Simulation summary

Crystal, Symmetry, Theory, Remark, Bulk modulus [GPa]
intermetallic SrMnAlIn₂, P4/mmm, PET-OMat-S (machine-learned potential), not the ground state, 53
platinum cadmium silicide (Pt₅CdSi), P4/mmm, optB88-vdW, -, 189
intermetallic TiRu₄Al₃, Cmcm, MACE-MPA-0 (machine-learned potential), -, 193
Re3P, I-4, SevenNet-l3i5 (machine-learned potential), -, 262
Zr₂BAs, Cmcm, DFT (PBEsol), -, 140
intermetallic VMnCoNi, Pmmm, DFT (PBEsol), doubtful, 224
intermetallic Sc₂CoGa, P4/mmm, DFT (PBEsol), -, 101
lithium cadmium gallium telluride (LiCd₂GaTe₄), I4̄, DFT (r2SCAN), -, 35
Zn₂SeO, P4̄m2, PBEsol+U, -, 97
iridium magnesium silicide (Ir₄Mg₃Si), I4/mmm, DFT (PBEsol), -, 188
intermetallic V₂Al, I4/mmm, DFT (PBEsol), -, 159
In₄TeSeS₂, P1, MACE-MPA-0+D3(BJ) (machine-learned potential), -, 26